Calculated properties

ordered Ge0.125Si0.875O2 (space group P3_121)
functional: HSE06
formation energy: -2.8 eV per atom

As2BaS4 (space group P2_1/c)
functional: HSEsol
theoretical lowest direct bandgap: 2.48 eV
bandgap calculated with spin–orbit coupling (SOC): 2.37 eV
density: 4.11 g/cc
E_hull (compound itself excluded from the hull): 10 meV per atom

LaCu (space group Pnma), (001) surface
functional: r2SCAN+rVV10
specific surface energy: 1.2 J/m^2

strontium metaborate (SrB2O4) (space group Pbcn), (001) surface plane
functional: r2SCAN
specific surface energy: 0.4 J/m^2